Simulation summary

Within GGA-PBEsol, the (001) surface of orthorhombic CaZrO3 (Pnma) (5.6 Å film) is found to have an electron affinity (EA) of 2.27 eV.
Within PBEsol+DMFT, Ti at a substitutional site in hcp cobalt metal (P6₃/mmc, hexagonal) (4.17% Ti doping) is found to have a largest persistent d-electron local moment in the paramagnet of 0.663 Bohr magnetons and a largest equal-time local magnetic moment of any d shell of 1.615 Bohr magnetons.